First-principles data

When the reaction O2* → 2 O* on Rh(111) precovered with 1.3 (Cp) per nm² (1.57 nm² cell) is calculated with r²SCAN+rVV10//rev-vdW-DF2 (remark: not checked against measurements; the slab's lower magnetic state isn't used), the reaction energy at infinite separation of the adsorbed species is -2.78 eV.
When hexagonal Pd$_5$Ca (space group No. 191) (cell and coordinates from the r²SCAN meta-GGA) is calculated with GGA-PBEsol, the mean Fermi velocity v$_F$ is 4.63 ×10⁵ m/s.
We ran r²SCAN on an O atom (bonded to 1 In and 2 Zn at 1.95 to 2.03 Å) in a-InGaZnO (In:Ga:Zn = 1:3:6) (no defects, quench #4) (remark: such values missed their lab check; a learned potential made the glass) and found that its electric quadrupole coupling constant C_Q of the O-17 nucleus is 6.03 MHz and its EFG asymmetry parameter η is 0.28.
When the reaction ZrBr2* + F* + SiBr4(g) → ZrBr3* + SiFBr3(g) at a top Zr atom (originally bonded to 6 F) on β-ZrF$_4$(100) slab (periodic surface cell, 1.54 nm² in area) is calculated with ωB97M-V//r²SCAN+rVV10 (remark: not checked against measurements; a state may be metastable), the reaction energy of the ligand's uptake is 0.10 eV.
We ran r²SCAN on a Ga atom (bonded to 5 O; 2.92 Å from the defect) at an O vacancy holding one H (charge -1; as H on metal; the missing O was bonded to 3 In; nearest metals In at 1.6 Å, In at 2.1 Å, In at 2.2 Å, Ga at 2.9 Å and Ga at 3.5 Å) in InGaZnO$_4$ (amorphous, quench rate = 3 K/ps) (remark: not checked against measurements; a learned potential made the glass; metals trap two of the electrons, and in HSE06 such forms are almost never as stable as charge +1; without the cell's charged background, about 0.2 eV higher per unit of positive charge; with the core hole its sign may differ) and found that its initial-state Ga 1s binding energy relative to the average for gallium in the defect-free film is 0.06 eV and its initial-state Ga 1s core-level binding energy shift relative to the same atom in the defect-free structure is 0.17 eV.
We ran r²SCAN+rVV10 on the reaction Si-O + HCl → Si-Cl + H-O of one molecule with one Si-O bond in Si$_{32}$P$_4$O$_{74}$ model of phosphosilicate glass with one phosphorus atom per eight silicon atoms (for one 1.63 Å Si–O bond chosen for its low-energy transition state, attacked Si coordinated by 4 O, leaving O by 2 Si, Si–O–Si angle 127°) (remark: the glass is a bond-switching model) and found that its calculated E$_g$ (Γ point, unreacted cell without the molecule) is 5.94 eV, its calculated zone-center band gap of the supercell with the intact molecule next to the reaction site is 5.78 eV, its calculated gamma-point energy gap of the simulation cell at the TS geometry is 5.22 eV and its calculated cell bandgap at the Γ point after the reaction is 5.75 eV.
We ran CCSD(T)//ωB97X-D3(BJ) on the gas-phase dissociative electron attachment e⁻ + BMe2(OSiH3) → BMe2 + SiH3O⁻ (remark: not checked against measurements) and found that its 0 K thermochemical threshold energy is 3.22 eV.
We ran HSE on interstitial Mo in 4H-SiC (space group P63mc) (with the pure elements as reservoirs) (remark: a lower state may be missing; a hybrid suits this metal reservoir poorly; not checked against measurements) and found that its E$_{form}$ (E$_F$ at midgap) is 7.97 eV, its defect charge state q (E$_F$ at midgap) is 1 e, its formation energy at the VBM for charge state +3 is 5.21 eV, its formation energy at the VBM for charge state +2 is 5.53 eV, its formation energy at the VBM for charge state +1 is 6.40 eV and its formation energy at the VBM for charge state 0 is 8.29 eV.
We ran RPBE + harmonic transition-state theory on rescaled r²SCAN geometries and vibrations on argon interstitial migration in cubic Al$_3$Sc (scandium trialuminide) (space group No. 221) (in its equilibrium configuration Ar kicks out a host Al atom and occupies its site) (remark: not checked against measurements; the small cell strains the interstitial, raising its energy; most of the impurity would be trapped at vacancies, so a measured diffusivity would be lower) and found that its log₁₀[D(100 °C)/(m² s⁻¹)] is -32.9, its log₁₀[D(400 °C)/(m² s⁻¹)] is -21.3, its log₁₀[D(800 °C)/(m² s⁻¹)] is -16.0, its diffusion E$_a$ (local Arrhenius slope, 400 °C) is 1.92 eV and its log₁₀ of the diffusivity prefactor in m²/s at 400 °C is -7.0.
We ran PBE0-D3(BJ) on the gas-phase reaction Zr2F8 → 2 ZrF4 (remark: not checked against measurements) and found that its ΔH$_{diss}$(298 K) is 83.0 kJ mol⁻¹ and its molar reaction entropy at 298 K, 1 bar is 147 J/(mol K).
When interstitial Mo in wurtzite GaN (space group P63mc) (net spin 2 μB at charge +2 and 1 μB at charge +1) is calculated with HISS (remark: this method missed its lab check), the trap level E$_t$ − E$_v$ (+2/+1) is 2.86 eV and the trap depth E$_c$ − E$_t$ (+2/+1) is 1.20 eV.
When an L1_2-type Al$_3$Li(111) slab with one N atom adsorbed in each surface supercell (A = 111 Å² per surface cell) is calculated with r²SCAN, the average Al–N bond length between deposited atoms and the substrate is 1.85 angstrom.
When YIrGe2 (space group Immm) (r2SCAN structure, axes a < b < c) is calculated with LAK, the ballistic conductance per unit area across the (111) plane is 0.394 ×10¹⁵ S/m².
When Hf on Si's site in β-Si3N4 (space group P63/m) (neutral, 1e20 defects/cm³) is calculated with r²SCAN + T-matrix and Boltzmann transport (remark: this method missed its lab check; this method makes the pure crystal's conductivity far too high), the 300 K lattice thermal conductivity k$_{⊥c}$ is 43.2 W/mK and the c-axis lattice thermal conductivity κ$_L$ at 300 K is 82.1 W/mK.
We ran PBEsol ΔSCF on r²SCAN+rVV10 geometries on an O atom (in C4H11HfO3; bonded to C and Hf; one of 2 alike) of the adsorbed product of the step O-Hf(OEt)3* + H2O → O-Hf(OH)(OEt)2* + EtOH (earlier: Hf(OEt)4 monomer binds at O-H and loses OEt as EtOH) on α-cristobalite SiO2(101) with 4.9 single silanols per nm² (coverage 0.61 per nm²) (remark: its lab check passed, but had no case like this; the product may have lower forms) and found that its O 1s XPS binding energy referred to the vacuum level of the surface before adsorption and calibrated to a single measured peak is 537.13 eV and its O 1s CLS relative to the substrate component is -0.81 eV.
When a carbon-on-oxygen substitution in MgO (magnesia) (charge -2, atom: O with 6 Mg at 2.02 to 2.19 Å, 3.1 Å from the defect) is calculated with HSE06 ΔSCF on r²SCAN geometries (remark: such values missed their lab check), the binding-energy shift of the O 1s photoemission peak from its position in the defect-free material is -1.14 eV.